First-principles data

r2SCAN+D3(BJ)-ATM predicts that Lu2SiSe in R-3m has a density of states within about 0.2 eV of the Fermi energy of 0.167 states/eV per atom and a Fermi-surface average of vF of 5.746 10⁵ m/s.

r2SCAN+D3(BJ) predicts that In5SbSe9 in P31m has a ρ_calc of 5.955 g/cm3, an average distance from each atom to its closest neighbor of 2.673 Å, an a of 6.885 Å, a c-axis lattice parameter of 9.553 Å and a mean distance between the Se site and its first-shell neighbors of 2.814 Å.

MACE-MPA-0 (machine-learned potential) gives VSn2TaO8 in Immm a GH of 76.39 GPa, a Young's modulus (Voigt–Reuss–Hill average) of 200.6 GPa, a νH of 0.313, a longitudinal wave velocity of the polycrystalline aggregate of 6.410 km s⁻¹, a transverse wave speed cT in a polycrystalline solid of 3.346 km s⁻¹ and a θD from the mean sound velocity of 485.3 K.

AM05 gives Sn4Si9C in Cm a formation enthalpy of 0.23 eV per atom.

GGA-PBEsol gives Cd3BeTeS3 in Amm2 a hole eff. mass (directional harmonic avg.) of 0.280 mₑ, a GH of 21.05 GPa, a Young's modulus (Voigt–Reuss–Hill average) of 56.59 GPa, a median photon energy of the optical transitions of 5.212 eV and a νH of 0.344.

r2SCAN meta-GGA predicts that ZrTi2PdNi3P4 in Pm (+1.5% biaxial strain in the (001) plane) has a theoretical band gap of 0.00 eV.

GGA-PBEsol gives Al3Ga2InN6 in P3m1 ((0001) plane strained biaxially by -0.75%) (remark: doubtful) a total (electronic + ionic) dielectric constant of 10.0.

PBE0 predicts that Hg2Cd2MgTe5 in Cm has a theoretical band gap of 1.62 eV.